{"compound": "aqueous conversion of [Cu(C6H5N3)2(H2O)]⁺ (T-shaped, singlet, ligand bound by 2 ring N, protonated at ring N ×2) to [Cu(C6H5N3)2]⁺ (linear, singlet, ligand bound by 2 ring N, protonated at ring N ×2)", "system": "balanced by liquid water; ligand, in any protonation state: benzotriazole", "method": "LC-ωPBE-D3(BJ)/SMD//B3LYP-D4 with no outer waters", "remark": "not checked against measurements", "Gibbs energy change under standard-state conditions at 25 °C [kJ/mol]": -8.3}
{"compound": "the aqueous conversion of [TiO(C2H3O2)2(OH)2]²⁻ (distorted octahedral, singlet, ligand bound by 3 carboxyl O) to [TiO(C2H3O2)2(OH)2(H2O)]²⁻ (octahedral, singlet, ligand bound by 2 carboxyl O)", "system": "balanced by liquid water; ligand, in any protonation state: acetate", "method": "ωB97M-V/SMD//B3LYP-D4 with no outer waters", "remark": "not checked against measurements", "Gibbs energy change under standard-state conditions at 25 °C [kJ/mol]": 5.6}
{"compound": "aqueous conversion of [CuF4(H2O)2]⁻ (octahedral, triplet) to [CuF4]⁻ (square planar, singlet)", "system": "balanced by liquid water", "method": "r2SCAN-D4/SMD//B3LYP-D4 with no outer waters", "remark": "not checked against measurements", "Gibbs energy change under standard-state conditions at 25 °C [kJ/mol]": 0.9}
{"compound": "the aqueous conversion of [Ti(C2O4)2(H2O)3] (pentagonal bipyramidal, singlet, ligand bound by 4 carboxyl O) to [Ti(C2O4)2(H2O)2] (octahedral, singlet, ligand bound by 4 carboxyl O)", "system": "balanced by liquid water; ligand, in any protonation state: oxalate", "method": "PBE0-D3(BJ)/SMD//B3LYP-D4 with no outer waters", "remark": "not checked against measurements", "Gibbs energy change under standard-state conditions at 25 °C [kJ/mol]": -15.2}
{"compound": "aqueous conversion of [WO(C2HO4)(C2O4)2(H2O)]⁻ (pentagonal bipyramidal, singlet, ligand bound by 5 carboxyl O, protonated at carboxyl O) to [WO2(C2HO4)(C2H2O4)(C2O4)]⁻ (octahedral, singlet, ligand bound by 4 carboxyl O, protonated at carboxyl O ×3)", "system": "balanced by liquid water; ligand, in any protonation state: oxalate", "method": "ωB97M-V/SMD//B3LYP-D4 with no outer waters", "remark": "not checked against measurements", "Gibbs energy change under standard-state conditions at 25 °C [kJ/mol]": -1.5}
{"compound": "aqueous conversion of [MoO(C3H2O4)(H2O)3] (distorted octahedral, singlet, ligand bound by 2 carboxyl O) to [MoO(C3H2O4)(H2O)2] (square pyramidal, singlet, ligand bound by 2 carboxyl O)", "system": "balanced by liquid water; ligand, in any protonation state: malonate", "method": "LC-ωPBE-D3(BJ)/SMD//B3LYP-D4 with no outer waters", "remark": "not checked against measurements", "Gibbs energy change under standard-state conditions at 25 °C [kJ/mol]": 3.7}
{"compound": "aqueous conversion of [TaO(C2H4NO2)(OH)4]²⁻ (distorted octahedral, singlet, ligand bound by 1 amine N) to [TaO2(C2H4NO2)(OH)2]²⁻ (octahedral, singlet, ligand bound by 1 amine N and 1 carboxyl O)", "system": "balanced by liquid water; ligand, in any protonation state: glycinate", "method": "r2SCAN-D4/SMD//B3LYP-D4 with no outer waters", "remark": "not checked against measurements", "Gibbs energy change under standard-state conditions at 25 °C [kJ/mol]": 6.2}
{"compound": "aqueous conversion of [Mn(CH2N5)(OH)(H2O)4] (distorted octahedral, sextet, ligand bound by 1 ring N) to [Mn(CH2N5)(OH)(H2O)3] (trigonal bipyramidal, sextet, ligand bound by 1 ring N)", "system": "balanced by liquid water; ligand, in any protonation state: 5-aminotetrazolate", "method": "LC-ωPBE-D3(BJ)/SMD//B3LYP-D4 with no outer waters", "remark": "not checked against measurements", "Gibbs energy change under standard-state conditions at 25 °C [kJ/mol]": -14.5}
{"compound": "the aqueous conversion of [Ge(C6H4O2)2(OH)(H2O)]⁻ (octahedral, singlet, ligand bound by 4 phenolic O) to [Ge(C6H4O2)2(OH)]⁻ (trigonal bipyramidal, singlet, ligand bound by 4 phenolic O)", "system": "balanced by liquid water; ligand, in any protonation state: catecholate", "method": "PBE0-D3(BJ)/SMD//B3LYP-D4 with no outer waters", "remark": "not checked against measurements", "Gibbs energy change under standard-state conditions at 25 °C [kJ/mol]": -25.6}
{"compound": "aqueous conversion of [Ga(C2H8N2)3]³⁺ (octahedral, singlet, ligand bound by 6 amine N) to [Ga(C2H8N2)2(C2H9N2)(OH)]³⁺ (octahedral, singlet, ligand bound by 5 amine N, protonated at amine N)", "system": "balanced by liquid water; ligand, in any protonation state: ethylenediamine", "method": "PBE0-D3(BJ)/SMD//B3LYP-D4 with no outer waters", "remark": "not checked against measurements", "Gibbs energy change under standard-state conditions at 25 °C [kJ/mol]": 22.3}
{"compound": "aqueous conversion of [AsO(C2O4)(OH)]²⁻ (distorted seesaw, singlet, ligand bound by 2 carboxyl O) to [AsO(C2O4)(OH)]²⁻ (trigonal pyramidal, singlet, ligand bound by 1 carboxyl O)", "system": "ligand, in any protonation state: oxalate", "method": "LC-ωPBE-D3(BJ)/SMD//B3LYP-D4 with no outer waters", "remark": "not checked against measurements", "Gibbs energy change under standard-state conditions at 25 °C [kJ/mol]": 3.7}
{"compound": "aqueous conversion of [RuO3(C2H5NO2)(H2O)] (trigonal bipyramidal, triplet, ligand bound by 1 amine N, protonated at carboxyl O) to [RuO2(C2H5NO2)(OH)2] (trigonal bipyramidal, singlet, ligand bound by 1 carboxyl O, protonated at amine N)", "system": "balanced by liquid water; ligand, in any protonation state: glycinate", "method": "ωB97M-V/SMD//B3LYP-D4 with no outer waters", "remark": "not checked against measurements", "Gibbs energy change under standard-state conditions at 25 °C [kJ/mol]": 0.9}
{"compound": "aqueous conversion of [Ce(C2O4)(OH)(H2O)5]⁺ (square antiprismatic, singlet, ligand bound by 2 carboxyl O) to [Ce(C2O4)(OH)(H2O)5]⁺ (dodecahedral, singlet, ligand bound by 2 carboxyl O)", "system": "ligand, in any protonation state: oxalate", "method": "ωB97M-V/SMD//B3LYP-D4 with 12 explicit outer waters and a learned potential's vibrations", "remark": "not checked against measurements; unsure by about 10 kJ/mol", "Gibbs energy change under standard-state conditions at 25 °C [kJ/mol]": 15.0}
{"compound": "the aqueous conversion of [Ge(H2PO4)(OH)(H2O)] (trigonal pyramidal, singlet, ligand bound by 1 phosphoryl O, protonated at phosphoryl O ×2) to [Ge(HPO4)(H2O)] (trigonal pyramidal, singlet, ligand bound by 2 phosphoryl O, protonated at phosphoryl O)", "system": "balanced by liquid water; ligand, in any protonation state: phosphate", "method": "r2SCAN-D4/SMD//B3LYP-D4 with no outer waters", "remark": "not checked against measurements", "Gibbs energy change under standard-state conditions at 25 °C [kJ/mol]": 31.3}
{"compound": "aqueous conversion of [Hf(C2H4NO2)(OH)(H2O)4]²⁺ (pentagonal bipyramidal, singlet, ligand bound by 1 O on N and 1 carbonyl O, protonated at amide N) to [Hf(C2H4NO2)(OH)(H2O)5]²⁺ (dodecahedral, singlet, ligand bound by 1 O on N and 1 carbonyl O, protonated at amide N)", "system": "balanced by liquid water; ligand, in any protonation state: acetohydroxamate", "method": "ωB97M-V/SMD//B3LYP-D4 with no outer waters", "remark": "not checked against measurements", "Gibbs energy change under standard-state conditions at 25 °C [kJ/mol]": 14.9}
{"compound": "the aqueous conversion of [Ag(NO3)2(H2O)2]⁻ (roughly seesaw, singlet, ligand bound by 2 O) to [Ag(NO3)2]⁻ (linear, singlet, ligand bound by 2 O)", "system": "balanced by liquid water; ligand, in any protonation state: nitrate", "method": "r2SCAN-D4/SMD//B3LYP-D4 with no outer waters", "remark": "not checked against measurements", "Gibbs energy change under standard-state conditions at 25 °C [kJ/mol]": -14.5}
{"compound": "aqueous conversion of [Ge(C6H4NO2)(OH)3(H2O)] (distorted octahedral, singlet, ligand bound by 1 carboxyl O and 1 ring N) to [Ge(C6H4NO2)(OH)3] (trigonal bipyramidal, singlet, ligand bound by 1 carboxyl O and 1 ring N)", "system": "balanced by liquid water; ligand, in any protonation state: picolinate", "method": "r2SCAN-D4/SMD//B3LYP-D4 with no outer waters", "remark": "not checked against measurements", "Gibbs energy change under standard-state conditions at 25 °C [kJ/mol]": -9.9}
{"compound": "the aqueous conversion of [RuO2(H2PO4)(OH)(H2O)] (trigonal bipyramidal, singlet, ligand bound by 1 phosphoryl O, protonated at phosphoryl O ×2) to [RuO2(H2PO4)(OH)(H2O)] (trigonal bipyramidal, triplet, ligand bound by 1 phosphoryl O, protonated at phosphoryl O ×2)", "system": "ligand, in any protonation state: phosphate", "method": "PBE0-D3(BJ)/SMD//B3LYP-D4 with no outer waters", "remark": "not checked against measurements; a closed shell was kept, though an open one is lower", "Gibbs energy change under standard-state conditions at 25 °C [kJ/mol]": -9.9}
{"compound": "aqueous conversion of [Cu(C6H4O2)2]³⁻ (tetrahedral, singlet, ligand bound by 4 phenolic O) to [Cu(C6H4O2)2]³⁻ (T-shaped, singlet, ligand bound by 3 phenolic O)", "system": "ligand, in any protonation state: catecholate", "method": "ωB97M-V/SMD//B3LYP-D4 with 12 explicit outer waters and a learned potential's vibrations", "remark": "not checked against measurements; unsure by about 10 kJ/mol", "Gibbs energy change under standard-state conditions at 25 °C [kJ/mol]": 11.0}
{"compound": "aqueous conversion of [Co(CH2N5)(OH)(H2O)4]⁺ (octahedral, singlet, ligand bound by 1 ring N) to [Co(CH2N5)(OH)(H2O)3]⁺ (trigonal bipyramidal, quintet, ligand bound by 1 ring N)", "system": "balanced by liquid water; ligand, in any protonation state: 5-aminotetrazolate", "method": "r2SCAN-D4/SMD//B3LYP-D4 with no outer waters", "remark": "not checked against measurements; a structure keeps a stray imaginary mode", "Gibbs energy change under standard-state conditions at 25 °C [kJ/mol]": 42.0}
{"compound": "aqueous conversion of [Hf(C2H3O2)(OH)2(H2O)4]⁺ (distorted dodecahedral, singlet, ligand bound by 2 carboxyl O) to [Hf(C2H3O2)(OH)2(H2O)2]⁺ (octahedral, singlet, ligand bound by 2 carboxyl O)", "system": "balanced by liquid water; ligand, in any protonation state: acetate", "method": "r2SCAN-D4/SMD//B3LYP-D4 with no outer waters", "remark": "not checked against measurements", "Gibbs energy change under standard-state conditions at 25 °C [kJ/mol]": 7.3}
{"compound": "the aqueous conversion of [Hf(C4H5NO4)(OH)2(H2O)3] (dodecahedral, singlet, ligand bound by 1 amine N and 2 carboxyl O) to [Hf(C4H5NO4)(OH)2(H2O)] (octahedral, singlet, ligand bound by 1 amine N and 2 carboxyl O)", "system": "balanced by liquid water; ligand, in any protonation state: iminodiacetate", "method": "r2SCAN-D4/SMD//B3LYP-D4 with no outer waters", "remark": "not checked against measurements", "Gibbs energy change under standard-state conditions at 25 °C [kJ/mol]": -10.6}
{"compound": "aqueous conversion of [Hf(C2H4NO2)(OH)2(H2O)3]⁺ (pentagonal bipyramidal, singlet, ligand bound by 1 amine N and 1 carboxyl O) to [Hf(C2H5NO2)(OH)3(H2O)]⁺ (octahedral, singlet, ligand bound by 2 carboxyl O, protonated at amine N)", "system": "balanced by liquid water; ligand, in any protonation state: glycinate", "method": "ωB97M-V/SMD//B3LYP-D4 with no outer waters", "remark": "not checked against measurements", "Gibbs energy change under standard-state conditions at 25 °C [kJ/mol]": 5.8}
{"compound": "aqueous conversion of [Y(H3SiO4)2(H2O)6]⁺ (dodecahedral, singlet, ligand bound by 2 O, protonated at O ×6) to [Y(H3SiO4)2(H2O)5]⁺ (pentagonal bipyramidal, singlet, ligand bound by 2 O, protonated at O ×6)", "system": "balanced by liquid water; ligand, in any protonation state: silicate", "method": "r2SCAN-D4/SMD//B3LYP-D4 with no outer waters", "remark": "not checked against measurements", "Gibbs energy change under standard-state conditions at 25 °C [kJ/mol]": 3.8}